DFT results

amorphous SiOₓ with x = 1.5 (modelled as Si44O66), one NH3 molecule, at one cell's bottleneck, in a ring of 7 Si and 5 O atoms, centred 1.57 Å from the nearest atom of the undisturbed glass, closest contact H to O 1.80 Å, at the transition state | r2SCAN+rVV10 (remark: the glass is a bond-switching model; for the intact gas, which may also react with the glass; a lower path may be missing) | harmonic wavenumber of the guest with the glass held still (highest mode): 3520 cm-1 | harmonic wavenumber of the guest with the glass held still (2nd highest mode): 3490 cm-1 | harmonic wavenumber of the guest with the glass held still (3rd highest mode): 3410 cm-1 | harmonic wavenumber of the guest with the glass held still (4th highest mode): 1640 cm-1 | harmonic wavenumber of the guest with the glass held still (5th highest mode): 1620 cm-1 | harmonic wavenumber of the guest with the glass held still (6th highest mode): 1350 cm-1
hydroxylated wurtzite ZnO(0001), with 5.6 bridging OH per nm², Zn atom (in CH3Zn; bonded to C, and to 2 O of the surface) of the adsorbed product of the step O-H* + ZnMe2 → O-ZnMe* + CH4, coverage 0.92 per nm² | PBEsol ΔSCF on r2SCAN+rVV10 geometries (remark: its lab check passed, but had no case like this; the slab has an unscreened polarization field; the slab's own field lowers the top's lines by roughly 0.2 eV against the substrate's; the product may have lower forms) | core-level Zn 2p3/2 binding-energy shift (relative to the substrate's own line): 0.75 eV
interstitial H in amorphous Sn-Zn oxide (Sn:Zn = 1:1), 155-atom sample no. 6 | HSE06 + transition-state theory with r2SCAN prefactors (remark: a learned potential made the glass; the activation energy is too high, to judge by measurements on In-Ga-Zn oxides) | activation energy of the defect's diffusivity (charge +1, 100 to 400 °C): 1.14 eV | log10 of the diffusivity's Arrhenius prefactor in cm²/s (charge +1, 100 to 400 °C): -1.2
grain boundary diffusion of Re along the Σ5 (210)[001] symmetric tilt grain boundary in fcc Rh | r2SCAN meta-GGA (remark: this method missed its lab check; not relaxed in its magnetic state) | segregation energy from its most stable site in bulk Rh (negative if bound): -0.10 eV
reaction SiH2Cl2* → SiH2Cl* + Cl* on Si-terminated NiSi2(111) precovered with 8.7 Cl per nm², periodic surface cell of 1.15 square nanometres | optB88-vdW//rev-vdW-DF2 (remark: the same calculation in rev-vdW-DF2 missed its lab check on clean surfaces' barriers; the barrier may be too high, as the path starts above the reactants' lowest state; the surface itself rearranges; the layer rearranges into a higher form than its reference, and a lower one may exist) | energy of the transition state relative to the gas-phase reactant: 2.79 eV
V_N near the interface of coherently strained Al0.5Ga0.5N on GaN(0001), 0.9 Å into the GaN from interface 2, the N face, (000-1), of GaN against Al0.5Ga0.5N, at a site bonded to 1 Al + 3 Ga, Fermi level at the VBM of GaN, against N2 molecules | HSE06 hybrid DFT (remark: one site in one model; not checked against measurements) | formation energy (charge +3): 0.34 eV | formation energy (charge +2): 0.98 eV | formation energy (charge +1): 1.43 eV | formation energy (charge 0): 4.62 eV | formation energy (charge -1): 7.98 eV
β-Ga2O3 (C2/m), Sn on Ga's site next to Zn on Ga's site, charge +1, spin 1/2, on the Ga site with 4 O at a mean 1.84 Å and the Ga site with 6 O at a mean 2.00 Å, about Cs symmetry, nucleus: Ga with 6 O at 1.88 to 2.10 Å, 4.36 Å from the atom with the most spin, mean of 2 alike | PBEsol on HSE06 geometries (remark: the sign means little, as η is near 1) | quadrupole coupling eQVzz/h of ⁶⁹Ga: 15.8 MHz
interstitial Ni in amorphous ZnSnO3, ensemble mean over amorphous models, lowest-energy site in each | PBEsol on r2SCAN geometries (remark: not checked against measurements; a learned potential made the glass; charge or spin leaves the guest in some cells; this method may prefer other sites; inside a band) | transition level above valence band (+3/+2): -0.02 eV
a 2-atom Al cluster on bare rutile TiO2(110), lowest heaped or upright form | r2SCAN+rVV10 (remark: the lowest form lies wholly beneath the top layer; depends on the slab's thickness) | shortest Al-Al distance within the cluster: 2.77 Å | shortest distance to a surface O atom: 1.82 Å | net Bader charge on the cluster: 1.83 e | net Hirshfeld spin moment on the cluster: 0.0 μB | adhesion energy against the free cluster frozen in this shape (positive if bound): 4.45 eV
lead-doped R3m InGaZnO4 with a dopant concentration of 1.4×10²¹ cm⁻³ (11.1% of the zinc sites), gallium and zinc occupying different crystal layers, neutral dopant superlattice, r2SCAN cell parameters of the undoped host, SOC excluded | LAK on r2SCAN geometries (remark: not checked against measurements) | computed mean energy of the Pb s level in the gap (above the valence band edge): 1.28 eV | computed bottom of the Pb s level in the gap (above the valence band edge): 1.09 eV | computed top of the Pb s level in the gap (above the valence band edge): 1.35 eV | filling of the Pb s level in the gap: 100 % | share on Pb of the Pb s level in the gap: 28 %
a-InGaZnO (In:Ga:Zn = 2:1:2), O atom (of a hydroxyl; neighbours In at 2.07 Å (which has 6 O), In at 2.17 Å (5 O); H at 0.979 Å; 0.98 Å from the defect) at interstitial H (charge +1; as a hydroxyl; nearest metals In at 2.5 Å, In at 2.5 Å, In at 2.7 Å, Zn at 3.0 Å and In at 3.3 Å), spectrum broadened by 1 eV, photon energies calibrated using the experimental ZnO peak | r2SCAN with half a core hole (remark: not checked against measurements; a learned potential made the glass) | peak cross-section of the O K-edge absorption (1st of 3 peaks): 0.81 Mb | peak cross-section of the O K-edge absorption (2nd of 3 peaks): 1.01 Mb | peak cross-section of the O K-edge absorption (3rd of 3 peaks): 1.43 Mb
a-In-Zn-O (cation ratio In:Zn = 1:1), O atom (bonded to 2 In and 2 Zn at 1.85 to 2.36 Å), defect-free, melt-quenched sample 7 | LAK on r2SCAN geometries (remark: such values missed their lab check; a learned potential made the glass) | quadrupole coupling C_Q of ¹⁷O: 2.53 MHz
one In atom on free-standing pristine monolayer h-BN, at 2% biaxial tension | r2SCAN+rVV10 (remark: this method missed its lab check) | binding energy (at its deepest site, against the free atom, positive if bound): 0.33 eV | energy relative to the free atom (at the transition state for passing through): 8.42 eV | energy relative to bulk In (at its deepest site): 2.31 eV | energy relative to bulk In (at the transition state for passing through): 11.06 eV
the reaction cyclo[C(CH2CH3)CH2CH2CH2CH2]* → cyclo[C(CH2CH3)CH2CH2CH2CH]* + H* on Al-terminated NiAl(100) | harmonic transition-state theory on optB88-vdW//rev-vdW-DF2 (remark: the same calculation in rev-vdW-DF2 missed its lab check on barriers) | log10 of the forward rate constant in s⁻¹ (200 °C): 4.3 | log10 of the forward rate constant in s⁻¹ (300 °C): 6.0 | log10 of the forward rate constant in s⁻¹ (400 °C): 7.2 | log10 of the backward rate constant in s⁻¹ (300 °C, per site at unit coverages): -0.7
gas-phase reaction Rh(iPr-amd)(chd) + H2 → RhH(chd) + HiPr-amd, chd: 1,3-cyclohexadiene, iPr-amd: N,N'-diisopropylacetamidinato | transition-state theory on r2SCAN-D4//PBE0-D3(BJ) (remark: not checked against measurements; the saddle lies below the separated products; oxidative addition wasn't searched) | log10 of the rate per molecule in s⁻¹ under 100 Pa of the co-reactant (300 °C): -2.5 | log10 of the rate per molecule in s⁻¹ under 100 Pa of the co-reactant (400 °C): -0.4
gaseous V(NtBu)Br3, name: tribromo(tert-butylimido)vanadium | PBE0-D3(BJ)//ωB97X-D3(BJ) (remark: not checked against measurements; the double hybrid and the other functionals disagree) | vertical ionization energy: 9.42 eV | vertical electron affinity: 2.41 eV | adiabatic electron affinity: 2.93 eV | anion vertical detachment energy: 3.36 eV
symmetrically dimerized bare diamond(100)(2×1) surface, O atom (bonded to Mo) of intact adsorbed MoO2Cl2, 0.99 nm⁻² coverage | r2SCAN on r2SCAN+rVV10 geometries (remark: partly dissociated, with a bond stretched by over 18%; less sure, as electrons probably drifted into a level that the hole pulls down) | Bader charge of O (with the core hole, counting its charge): -0.50 e | adsorbate's gain of Bader electrons with the core hole (which overstates the charge transfer): 0.56
crystalline Sc(C17H29)(C8H8), molecular crystal, space group P21/c, Z = 4 in the primitive cell, hypothetical structure based on the Y analogue | r2SCAN+rVV10//rev-vdW-DF2 (remark: the same calculation in rev-vdW-DF2 missed its lab check on differences between like compounds) | static sublimation energy (no vibrations): 136.7 kJ/mol | sublimation enthalpy at 298 K (estimated as the static energy minus 2RT): 131.8 kJ/mol
Cl transfer to the surface (Si2Cl6* → SiCl2SiCl3* + Cl*) on the Si-terminated C54-TiSi2(111) slab with a preadsorbed Si adlayer of 8.8 atoms nm⁻², periodic surface cell of 1.36 square nanometres | harmonic transition-state theory on RPBE//rev-vdW-DF2 (remark: DFT didn't follow the whole path) | log10 of the backward rate constant in s⁻¹ (300 °C, per site at unit coverages): -0.2 | log10 of the reaction probability per collision from the gas (300 °C): -16.9
fluorinated bixbyite Y2O3(111), with 9.3 F per nm², etch step *YF3 + *O + HF(g) + HF(g) → *YF3-F + *O-H + HF(g) (HF splitting its H-F bond over YF3 and O, with a second HF as the proton's relay), 1.94 nm² cell | RPBE//r2SCAN+rVV10 (remark: not checked against measurements; a better way to the gas may need less; the surface has many forms, and lower ones may exist) | desorption energy of the gaseous product: 0.67 eV
ZrSi2 (Cmcm, no. 63), vacancy-mediated Rh diffusion, substitutional on the Si site, bound to V_Si, lattice parameters c < a < b | PBEsol on r2SCAN geometries (remark: not checked against measurements; activation energies built on it missed their lab check) | migration barrier (within the (010) plane): 1.47 eV | upper bound on the migration barrier (in all three dimensions): 2.06 eV | top of the highest hop in which the guest moves (above the lowest guest-vacancy pair): 1.50 eV
anatase TiO2 (I41/amd) with H on 0.781% of the O sites (4.6×10²⁰ cm⁻³), periodic array of neutral dopants, at the undoped r2SCAN lattice, no spin-orbit coupling | LAK on r2SCAN geometries (remark: the same calculation in HSE06 missed its lab check) | optical effective mass along c (undoped host with as many electrons in rigid bands): 5.13 m_e | optical effective mass perpendicular to c (undoped host with as many electrons in rigid bands): 0.563 m_e
a-Ga-Zn-O (cation ratio Ga:Zn = 1:2), O atom (bonded to 1 Ga and 2 Zn; 2.42 Å from the defect) at interstitial H (charge +1; as a hydroxyl; nearest metals Zn at 2.4 Å, Zn at 2.5 Å, Zn at 2.6 Å, Zn at 3.2 Å and Zn at 3.2 Å) | LAK on r2SCAN geometries (remark: such values missed their lab check; a learned potential made the glass) | quadrupole coupling C_Q of ¹⁷O: -5.23 MHz
a-In-Ga-O (cation ratio In:Ga = 3:1), O atom (bonded to 3 In and 1 Ga; 3.03 Å from the defect) at an O vacancy holding two H (charge 0; as two H on metals; the missing O was bonded to 2 In and 2 Ga; nearest metals Ga at 1.8 Å, In at 2.3 Å, Ga at 2.5 Å, In at 2.6 Å and Ga at 3.5 Å) | r2SCAN meta-GGA (remark: not checked against measurements; a learned potential made the glass; with the core hole its sign may differ) | initial-state O 1s binding-energy shift (relative to its element's mean in the defect-free film): 0.55 eV | initial-state O 1s binding-energy shift (relative to the same atom without the defect): 0.19 eV